{"formula": "MoPO5", "sg": "C2/c", "case": "P = 6 GPa", "xc": "r2SCAN", "largest local spin magnetic moment μ_spin [μ_B]": 0.942}
{"formula": "ReCs2F2I4", "sg": "I4/mmm", "xc": "HSE06", "largest local spin magnetic moment μ_spin [μ_B]": 2.694}
{"formula": "Gd3CdO", "sg": "R-3m", "case": "uniaxial strain ε = -1% along [0001]", "xc": "HISS", "largest local spin magnetic moment μ_spin [μ_B]": 7.080}
{"formula": "NiInLi2F8", "sg": "Cmmm", "case": "P = 9 GPa", "xc": "TASK", "largest local spin magnetic moment μ_spin [μ_B]": 2.215}
{"formula": "H4CuO2F2", "sg": "C2/m", "xc": "PBEsol+SOC", "largest local spin magnetic moment μ_spin [μ_B]": 0.703, "maximum absolute m_orb over all atomic sites [μ_B]": 0.041, "experiment": "ordered moment = 0.8 μB (for Cu, neutron diffraction)"}
{"formula": "PtPdMnO6", "sg": "P-31c", "case": "FM spin arrangement", "xc": "LDA+U", "largest local spin magnetic moment μ_spin [μ_B]": 3.058}
{"formula": "α-O", "sg": "C2/m", "case": "+2% uniaxial strain along [010]", "xc": "r²SCAN+D3(BJ)", "largest local spin magnetic moment μ_spin [μ_B]": 0.659, "E_strain [meV/atom]": 0.161, "longitudinal stress in uniaxial tension (+) or compression (−) [GPa]": 0.103}
{"formula": "Mg3CoO4", "sg": "Cmmm", "xc": "PBEsol", "largest local spin magnetic moment μ_spin [μ_B]": 2.529}
{"formula": "FeLi6O4", "sg": "P1", "xc": "r2SCAN", "largest local spin magnetic moment μ_spin [μ_B]": 3.480}
{"formula": "CrAsSe", "sg": "Pca21", "case": "spins parallel", "xc": "PBEsol+SOC", "largest local spin magnetic moment μ_spin [μ_B]": 2.888, "maximum absolute m_orb over all atomic sites [μ_B]": 0.011}
{"formula": "Pt2CoSc3", "sg": "P4/mmm", "case": "P = 8 GPa", "xc": "PBEsol", "remark": "doubtful", "largest local spin magnetic moment μ_spin [μ_B]": 0.423}
{"formula": "Ti3VO8", "sg": "Immm", "case": "+1.5% biaxial strain in the (100) plane", "xc": "HSE06", "largest local spin magnetic moment μ_spin [μ_B]": 0.981}
{"formula": "Mn2HfBa3O9", "sg": "P-3m1", "case": "under +1.5% shear between [0001] and [11-20]", "xc": "PBEsol", "largest local spin magnetic moment μ_spin [μ_B]": 2.544, "E_strain [meV/atom]": 0.949, "shearing stress (τ) [GPa]": 1.631}
{"formula": "Pd4Fe3Si", "sg": "I4/mmm", "xc": "HSE06", "remark": "not the ground state", "largest local spin magnetic moment μ_spin [μ_B]": 3.608}
{"formula": "CrRb2Cl2Br2", "sg": "I4/mmm", "case": "(101)-layered antiferromagnetic order", "xc": "HSEsol", "largest local spin magnetic moment μ_spin [μ_B]": 3.668}
{"formula": "CrPSiO", "sg": "Pmc21", "case": "spins parallel", "xc": "HSE06", "largest local spin magnetic moment μ_spin [μ_B]": 4.031}
{"formula": "LaCmBr3Cl3", "sg": "P-6", "case": "uniaxial strain ε = +3% along [11-20]", "xc": "HSE06", "largest local spin magnetic moment μ_spin [μ_B]": 6.788}
{"formula": "SnPu3", "sg": "P4mm", "case": "+1% (100) biaxial strain", "xc": "PBEsol", "remark": "doubtful: the result may have an error that comes from the set-up or the analysis", "largest local spin magnetic moment μ_spin [μ_B]": 5.041}
{"formula": "V4Co3MgO12", "sg": "Im-3", "xc": "r2SCAN", "largest local spin magnetic moment μ_spin [μ_B]": 2.510}
{"formula": "C14H24N2NiO15P4", "sg": "C2/c", "case": "+2% (001) biaxial strain", "xc": "N12-SX", "largest local spin magnetic moment μ_spin [μ_B]": 1.703}
{"formula": "VTe2", "sg": "P6_3mc", "case": "P = 1 GPa", "xc": "HSE06", "remark": "doubtful", "largest local spin magnetic moment μ_spin [μ_B]": 1.815}
{"formula": "BiCo5O8", "sg": "R-3m", "xc": "PBE+U", "largest local spin magnetic moment μ_spin [μ_B]": 2.690}
{"formula": "V3TiTe8", "sg": "R-3m", "case": "ferromagnetic alignment", "xc": "LDA", "largest local spin magnetic moment μ_spin [μ_B]": 0.297, "mean density of states in a window of roughly ±0.4 eV centred on EF [states/eV per atom]": 0.797, "spin polarisation in the vicinity of the Fermi level [%]": 33.49}
{"formula": "Ba2UNiO6", "sg": "Fm-3m", "xc": "PBEsol", "largest local spin magnetic moment μ_spin [μ_B]": 1.460}